First-principles data

According to DFT (r2SCAN), a (010)-oriented surface of HgGe$_5$Si$_2$SbAs [C2, No. 5] has a surface energy of 0.05 J/m².